DFT results

Q: What does RPBE//r2SCAN+rVV10 give for a neutral Ga atom on Si's site in H-terminated Si(001)-(2×1) (2.36 nm² cell) (remark: r2SCAN+rVV10 missed its lab check; a state is metallic, and so sensitive to the k-mesh)?
A: The segregation energy from the ninth atomic layer to the top atomic layer (negative if favourable) is 0.03 eV, the segregation energy L9 → L2, negative if segregation is favoured is 0.03 eV, the segregation energy L9 → L3 (between dimer rows), negative if segregation is favoured is -0.19 eV, the energy to move the atom from the ninth to the third atomic layer below a dimer row, negative if favourable is 0.18 eV, the segregation energy L9 → L4 (between dimer rows), negative if segregation is favoured is -0.09 eV and the segregation energy from the ninth atomic layer to the fourth atomic layer (under a dimer row), negative if favorable is 0.16 eV.